We ran DFT-r2SCAN on beta-yttrium disilicate (C2/m) and found that its average nearest-neighbor distance at the 6-coordinate Y site is 2.272 angstrom.